First-principles data

Formula, Space group, Case, Theory, Remark, Result
(110) TiNb4Mo5 surface, P4/mmm, 9.0 Å film, HSEsol, doubtful: it includes the strain energy of another functional's geometry, surface energy 2.9 J/m²
Ti5TaCo6, -, "(010)-oriented film, about 12 Å thick ({110} on the underlying cubic axes), with Ni for the outermost Co", DFT-PBEsol, doubtful, largest spin moment on one atom 0.418 μB
Te2SeO7, -, sheet, HISS, -, calculated widest gap near the Fermi level 5.306 eV; calculated gap between filled and empty levels 5.306 eV
ScNi2AsO6, R3, "Cd_Sc, 1 in 4", DFT-PBEsol, -, substitution energy 6.5 eV
Mg4CdZnO6, C2/m, "neutral V_Zn, 48-atom cell, from the pure elements", r²SCAN+D4, -, formation energy 5.3 eV
La3Cu2Zn7, C2/m, "(100) surface, 4.4 Å film", hybrid DFT (HSE06), -, density of states within about 0.2 eV of the Fermi level 0.741 states/eV per atom
Ta2NbB6, P-31m, "neutral B vacancy, 27-atom cell", hybrid DFT (HSE06), -, density of states within about 0.4 eV of the Fermi level 0.234 states/eV per atom
Ta2MoN3, P-62m, -, PET-OMAD-S (machine-learned potential), -, volume 11 Å³ per atom
Sr4SnSiO8, F222, -, DD-r²SCANH, -, calculated band gap 5.9 eV
Ba6RuOsN6O, R3, -, r²SCAN+D3(BJ), doubtful: the cell isn't fully relaxed, formation energy -1.0 eV per atom
Ag9Cu, P2/m, -, optB86b-vdW, -, calculated band gap 0.0 eV
(100) WFePt2 surface, I4/mmm, 7.5 Å film, DFT (LDA), doubtful: it includes the strain energy of another functional's geometry, surface energy 3.0 J/m²